First-principles data

We ran transition-state theory on rev-vdW-DF2//r2SCAN+rVV10 on the reaction Mo(cht)(CO)3 → Mo(cht)(CO)2* + CO* (Mo(cht)(CO)3 = tricarbonyl(cycloheptatriene)molybdenum) at a full inhibitor layer of trimethoxy(propyl)silane (bound by Si(nPr)(OMe)3 → SiC5H13O2* + CH3O*; 1.7 per nm²) on TiN(100) (clean surface) (1.78 nm² cell, gas at 10 Pa) (remark: not checked against measurements; the top may be a constrained point on the way into the layer; with estimated vibrations) and found that its log10 of the rate constant from the adsorbed state in s⁻¹ at 250 °C is -2.6.

When (dimethylamino)dimethyl(octyl)silane adsorbed on amorphous HfO2 with 6.7 OH per nm² (2.39 nm² cell) is calculated with r2SCAN+rVV10 (remark: not checked against measurements; includes a rearrangement of the surface; one patch of a glass that a learned potential made), the molecular adsorption energy (negative if bound) is -1.77 eV.

When the reaction Si-H* + Hf(NEtMe)4 → Si-Hf(NEtMe)3* + HNEtMe (Hf(NEtMe)4 = tetrakis(ethylmethylamido)hafnium) on α-cristobalite SiO2(101) with 4.9 Si-H per nm² (1.63 nm² cell) is calculated with r2SCAN+rVV10 (remark: this method missed its lab check on barriers), the energy barrier with respect to the adsorbed state is 1.31 eV and the transition-state level, with the zero of energy at the separated reactants is 0.63 eV.

We ran optB88-vdW//r2SCAN+rVV10 on W(CO)6 adsorbed on a full inhibitor layer of aniline (bound by aniline → C6H6N* + ½ H2; 2.7 per nm²), less one molecule per cell, on clean W(110) surface (1.48 nm² cell) (remark: not checked against measurements) and found that its molecular adsorption energy (negative if bound) is -0.68 eV.

When the reaction Hf(NMe2)4 → C8H23HfN4* + H* (by C-H scission; Hf(NMe2)4 = tetrakis(dimethylamido)hafnium) at a full inhibitor layer of (dimethylamino)dimethyl(octyl)silane (bound by SiMe2(nOct)(NMe2) → SiC12H28N* + ½ H2; 1.9 per nm²), less one molecule per cell, on clean Ru(0001) surface (1.57 nm² cell) is calculated with rev-vdW-DF2//r2SCAN+rVV10 (remark: not checked against measurements; an unconfirmed saddle; the inhibitors move aside, over an unknown barrier; the reference layer relaxed to a lower form), the transition-state level, with the zero of energy at the separated reactants is -0.31 eV, the energy barrier with respect to the adsorbed state is 0.73 eV and the ETS(inhibited) − ETS(uninhibited), each at its best site is 2.53 eV.

We ran transition-state theory on r2SCAN+rVV10 on the reaction Ru(chd)(CO)3 → Ru(CO)3* + chd* (Ru(chd)(CO)3 = tricarbonyl(1,3-cyclohexadiene)ruthenium) at a full inhibitor layer of pyridine (bound by pyridine → C5H4N* + ½ H2; 4.7 per nm²), less one molecule per cell, on clean Cu(111) surface (1.48 nm² cell, gas at 10 Pa) (remark: not checked against measurements; a by-product's leaving isn't counted; from a constrained structure, not a true saddle; the inhibitors move aside, over an unknown barrier; with estimated vibrations) and found that its log₁₀ of the net reaction rate per surface site (s⁻¹) at 150 °C, side reactions ignored is -22.3, its log₁₀ of the net reaction rate per surface site (s⁻¹) at 250 °C, side reactions ignored is -18.1 and its log₁₀ of the net reaction rate per surface site (s⁻¹) at 350 °C, side reactions ignored is -15.2.